{"formula": "adsorbed SiH2N(C(CH3)(NCH3))(CH3) on the Co/Si-terminated (110) surface of CoSi2", "xc": "rev-vdW-DF2", "shortest interfacial N–Si bond, adsorbate N to surface Si [angstrom]": 1.75, "shortest interfacial C–Si bond, adsorbate C to surface Si [angstrom]": 2.02, "shortest interfacial Si–Co bond, adsorbate Si to surface Co [angstrom]": 2.25, "shortest adsorbate-surface Si-Si bond length [angstrom]": 2.37, "shortest interfacial H–Co bond, adsorbate H to surface Co [angstrom]": 1.58, "longest C-N bond length in the adsorbate [angstrom]": 1.48}